compound	symmetry	system	method	remark	result	expt.
monoclinic Nb6C5	C2/m, monoclinic	B_C center (site 1 of 3), B doping level: 6.67%	DFT-LDA	-	lattice constant a 5.429 Å; lattice constant b 9.389 Å; lattice constant c 5.424 Å; mean distance from the doped site to its 6 nearest neighbours 2.229 Å; change in volume per atom 0.484 %	-
YNi2Si2(100) slab	I4/mmm, tetragonal	slab thickness = 6.0 Å	DFT (PBE)	-	surface energy 1.79 J/m²	-
RuRhGa2	Fm-3m, cubic	V_Ru^0 center, supercell of 32 atoms	DFT (PBEsol)	-	density of states within about 0.4 eV of the Fermi level 0.349 states/eV per atom	-
Li3YBi2(10-10) slab	P-3m1, trigonal	slab thickness = 12.1 Å	DFT (PBE)	-	calculated band gap 0.00 eV	-
LiPbN	P42/mmc, tetragonal	-	DFT (PBE)	-	elastic constant C33 106.4 GPa; elastic constant C44 2.28 GPa; Poisson's ratio (Hill average) 0.413	-
Li3Au	Fm-3m	Mg substituting for Li (next to 8 Li), 1 in 24	DFT-LDA	doubtful: it includes the strain energy of another functional's geometry	substitution energy -0.11 eV	-
PtPdGeSi	Pmc21, orthorhombic	-	MACE-MPA-0 (machine-learned potential)	-	lowest optical phonon at the zone centre (negative if imaginary) 43.36 cm⁻¹	-
α-cobalt metal	P63/mmc, hexagonal	-	DFT (PBE)	-	magnetic moment 1.65 μB per atom	saturation moment per atom = 1.72 μB (bulk)